Computed values

According to rev-vdW-DF2, the reaction Ir(MeCp)(cod)* → Ir(cod)* + (MeCp)* on Ir(111) precovered with 0.6 (MeCp) per nm² (1.61 nm² cell, cod: 1,5-cyclooctadiene) (remark: this method missed its lab check on clean surfaces' barriers; any barrier to entering the layer is left out; the saddle is mainly another motion than the bond's breaking) has an ETS − E(gas-phase reactant) of -0.05 eV.
At the LAK on r2SCAN geometries level, Ge (Fd-3m) with N on 0.781% of the Ge sites (3.4×10²⁰ cm⁻³) (periodic array of neutral dopants, at the undoped r2SCAN lattice, no spin-orbit coupling, conduction band edge taken at L) (remark: not checked against measurements; one dopant per cell can't show mixed charge states) shows a number of free carriers each dopant contributes to the host bands of 0.00.